First-principles data

* TiMoN$_2$ in P-3m1: r²SCAN (remark: doubtful) DOS within ~0.2 eV of E$_F$ 0.265 states/eV per atom
* InPGe in P6$_3$/mmc, on the lattice of InBGe: PBE DOS within ~0.2 eV of E$_F$ 0.444 states/eV per atom
* TiMoN in Imma, +0.5% uniaxial strain along [010]: PBEsol DOS within ~0.2 eV of E$_F$ 0.606 states/eV per atom, strain energy per atom 0.367 meV/atom, uniaxial stress (+ tensile, − compressive) 2.027 GPa
* InGaNAs in R3m, +3.38% shear strain between [0001] and [1-100]: r²SCAN+rVV10 DOS within ~0.2 eV of E$_F$ 0.308 states/eV per atom
* TaRuN$_2$ in P3m1, on the lattice of TaNbN2: TPSS DOS within ~0.2 eV of E$_F$ 0.630 states/eV per atom, mean Fermi speed 3.178 10⁵ m/s
* CdSnTe2 in P4mm: LDA DOS within ~0.2 eV of E$_F$ 0.400 states/eV per atom, mean Fermi speed 4.664 10⁵ m/s
* WPt$_2$Te$_6$ in C2/m: r²SCAN+rVV10 DOS within ~0.2 eV of E$_F$ 0.609 states/eV per atom
* CoBi$_2$Te$_4$, two-dimensional (2D) nanosheet: LDA (VWN) DOS within ~0.2 eV of E$_F$ 0.501 states/eV per atom, spin polarisation of the electronic states near the Fermi level 43.76 %, maximum spin magnetic moment on a single atom 0.720 μB
* TiSeTe in P-3m1, -2% biaxial strain in the (0001) plane: PBE+D3(BJ) DOS within ~0.2 eV of E$_F$ 0.582 states/eV per atom, strain energy per atom 5.891 meV/atom, average in-plane normal stress (+ tensile, − compressive) -1.724 GPa
* FeB-type TiSi, +1% biaxial strain in the (100) plane: LDA DOS within ~0.2 eV of E$_F$ 0.292 states/eV per atom, strain energy per atom 2.688 meV/atom, average in-plane normal stress (+ tensile, − compressive) 3.023 GPa
* Cu$_3$Au in Pm-3m, on the lattice of Ag3Au: PBEsol DOS within ~0.2 eV of E$_F$ 0.341 states/eV per atom
* LaTiO$_2$Se in P4/mmm: LDA DOS within ~0.2 eV of E$_F$ 0.396 states/eV per atom
* CrCoAs in P4/nmm, +1.5% biaxial strain in the (001) plane: PBEsol DOS within ~0.2 eV of E$_F$ 0.978 states/eV per atom, spin polarisation of the electronic states near the Fermi level 65.26 %, maximum spin magnetic moment on a single atom 2.087 μB
* Mo$_6$PtAl in Pm-3, +1.5% uniaxial strain along [110]: PBEsol DOS within ~0.2 eV of E$_F$ 0.529 states/eV per atom, strain energy per atom 2.968 meV/atom, uniaxial stress (+ tensile, − compressive) 4.391 GPa
* B2 CoAl, at 6 GPa: LDA (VWN) DOS within ~0.2 eV of E$_F$ 0.387 states/eV per atom, mean Fermi speed 3.083 10⁵ m/s
* Pd2Ni2GeSi3 in Pm, -0.5% biaxial strain in the (001) plane: PBEsol DOS within ~0.2 eV of E$_F$ 0.333 states/eV per atom, strain energy per atom 0.584 meV/atom, average in-plane normal stress (+ tensile, − compressive) -1.251 GPa